{"formula": "fluorinated cubic bixbyite In2O3(111) with 3.4 bridging F/nm²", "case": "recoil ejection of F from the surface, kick along the outward normal to the F atom, which has 2 F-In bonds to the surface and is outermost, 1.78 nm² cell at 0 K, one trajectory after a recoil of 5.29 eV", "xc": "r2SCAN molecular dynamics", "remark": "the fragment may still share charge with the slab where its flight was stopped", "max. F restoring force [eV/Å]": 2.38, "F height change z − z0 at the peak restoring force [Å]": 0.89, "off-normal flight angle at the point of F escape [deg]": 10, "surface-parallel component of the F kinetic energy at escape [eV]": 0.03, "instantaneous kinetic energy of the substrate atoms as the F breaks clear [eV]": 0.34, "maximum slab-atom displacement d_max as the F clears the surface [Å]": 0.31}